H solute at the CSL-matched Cu(111)‖W(110) interface, 1 solute per 1.11 nm², 10:8 surface unit cell match, twist angle 5.3°, W strain -0.3% and -2.3% by DFT (PBEsol) (remark: the same calculation in r2SCAN missed its lab check; an idealized interface, with no sites tried inside the W; the conductor would break within itself first) => Rice-Wang change in work of separation per solute atom, solute on the W fracture surface (negative if embrittling) -0.82 eV
Si substituting for Ir at the Σ3 (111)[1-10] symmetric tilt grain boundary in IrAl with the CsCl structure, solute coverage of one atom per 0.62 nm² by DFT (PBEsol) (remark: not checked against measurements; the fracture surfaces are metastable) => solute-induced change in the work of separation per solute atom in the Rice-Wang model, solute staying where cleavage leaves it (negative = embrittling) -1.42 eV
Al at the coherent interface of Ir(111) with Ru(0001), one solute atom per 0.77 nm², matched at 1:1 surface cells, rotated by 0°, Ru strained by 0.5% and 0.5% by DFT (r2SCAN) (remark: this method missed its lab check; an idealized interface, with no sites tried inside the Ru; the conductor would break within itself first) => Rice-Wang change in work of separation per solute atom, solute on the Ir fracture surface (negative if embrittling) -0.41 eV, areal change in interface separation energy caused by the solute, solute left on the Ir surface -0.09 J m⁻²
Ag-doped Σ3 (111)[1-10] symmetric tilt grain boundary of fcc Rh, solute coverage of one atom per 0.75 nm² by DFT (PBEsol) (remark: only its sign in r2SCAN was checked against measurements) => Rice-Wang embrittlement energy per solute atom, signed negative for embrittlers and positive for cohesion enhancers, solute at its lowest-energy site on either fracture surface -0.97 eV
Ru at the coincidence interface of Ir(111) with Ti(0001), one solute atom per 1.02 nm², matched at 16:13 surface cells, rotated by 13.9°, Ti strained by 2.7% and 2.7% by DFT (r2SCAN) (remark: this method missed its lab check; an idealized interface, with no sites tried inside the Ti; the interface's composition is only metastable; a lower structure may exist; the conductor would break within itself first) => Rice-Wang change in work of separation per solute atom, solute on the Ir fracture surface (negative if embrittling) -0.14 eV, areal change in interface separation energy caused by the solute, solute left on the Ir surface -0.02 J m⁻²
C at the Σ11 (332)[1-10] STGB in bcc W, solute coverage of one atom per 0.94 nm² by RPBE (remark: only its sign in r2SCAN was checked against measurements) => Rice-Wang embrittlement energy per solute atom, signed negative for embrittlers and positive for cohesion enhancers, solute at its lowest-energy site on either fracture surface 0.62 eV
Ir at the Σ9 (114)[1-10] symmetric tilt grain boundary in bcc Mo, one solute atom per 0.84 nm² by DFT (PBEsol) (remark: only its sign in r2SCAN was checked against measurements) => Rice-Wang embrittlement energy per solute atom, signed negative for embrittlers and positive for cohesion enhancers, solute at its lowest-energy site on either fracture surface 0.29 eV
Mn solute at the CSL-matched Mo(110)‖Ru(0001) interface, 1 solute per 1.05 nm², 15:16 surface unit cell match, twist angle 24.7°, Ru strain 3% and 0.9% by RPBE (remark: the same calculation in r2SCAN missed its lab check; an idealized interface, with no sites tried inside the Ru) => Rice-Wang change in work of separation per solute atom, solute on the Ru fracture surface (negative if embrittling) 0.12 eV